## PtAu [P63/mmc]
r2SCAN meta-GGA results
density of electronic states g(E) within roughly 0.2 eV on either side of the Fermi level: 0.510 states/eV per atom
mean carrier speed at the Fermi energy: 7.300 10⁵ m/s
Drude plasma energy ħω_p averaged over directions: 6.917 eV
ωp (basal plane): 7.347 eV
intraband plasma energy for polarisation parallel to the c axis: 5.965 eV
bulk resistivity × MFP, directional mean: 8.499 10⁻¹⁶ Ω m²

## PtRuAl2 [Fm-3m]
r2SCAN meta-GGA results
density of electronic states g(E) within roughly 0.2 eV on either side of the Fermi level: 0.276 states/eV per atom
mean carrier speed at the Fermi energy: 4.816 10⁵ m/s
G_Hill: 104.0 GPa
VRH Young's modulus: 270.0 GPa
second-order elastic constant C11: 326.8 GPa
second-order elastic constant C12: 171.3 GPa

## 2Ha-Se₂Ta
r2SCAN+D3(BJ)-ATM results
density of electronic states g(E) within roughly 0.2 eV on either side of the Fermi level: 0.783 states/eV per atom

## NbRu₃Si₂ [P4/mmm]
v2-sregTM results
density of electronic states g(E) within roughly 0.2 eV on either side of the Fermi level: 0.535 states/eV per atom

## A15 Nb3Sn [Pm-3n], +1.6% uniaxial strain along [001]
r2SCAN+D3(BJ)-ATM results
density of electronic states g(E) within roughly 0.2 eV on either side of the Fermi level: 1.202 states/eV per atom
E(ε) − E(0): 0.089 meV per atom
uniaxial stress (tension positive): 1.450 GPa

## Al₂CdLaZn [I4̄m2]
HSE06 hybrid DFT results
density of electronic states g(E) within roughly 0.2 eV on either side of the Fermi level: 0.215 states/eV per atom

## AuBa₂Cu [Amm2]
DFT (PBEsol) results
density of electronic states g(E) within roughly 0.2 eV on either side of the Fermi level: 0.730 states/eV per atom
mean carrier speed at the Fermi energy: 4.250 10⁵ m/s
G_Hill: 12.47 GPa
VRH Young's modulus: 32.37 GPa
Drude plasma energy ħω_p averaged over directions: 3.632 eV
bulk resistivity × MFP, directional mean: 18.00 10⁻¹⁶ Ω m²

## Al₃Ge₂RhY₃ [P6̄2m]
r2SCAN meta-GGA results
density of electronic states g(E) within roughly 0.2 eV on either side of the Fermi level: 0.274 states/eV per atom

## HfIrSn [F4̄3m]
vdW-DF3-opt1 results
density of electronic states g(E) within roughly 0.2 eV on either side of the Fermi level: 1.338 states/eV per atom
mean carrier speed at the Fermi energy: 2.579 10⁵ m/s

## CrB-type GeY, -1.6% (001) biaxial strain
DFT (PBEsol) results
density of electronic states g(E) within roughly 0.2 eV on either side of the Fermi level: 0.518 states/eV per atom
mean carrier speed at the Fermi energy: 4.451 10⁵ m/s
E(ε) − E(0): 6.725 meV per atom
⟨σ∥⟩ (tension positive): -3.133 GPa

## Sc2TeSe [P-6m2], +4.5% uniaxial strain along [0001], other dimensions held
WC results
density of electronic states g(E) within roughly 0.2 eV on either side of the Fermi level: 0.845 states/eV per atom
mean carrier speed at the Fermi energy: 2.681 10⁵ m/s

## ZnInGa [P4/nmm]
rev-vdW-DF2 results
density of electronic states g(E) within roughly 0.2 eV on either side of the Fermi level: 0.395 states/eV per atom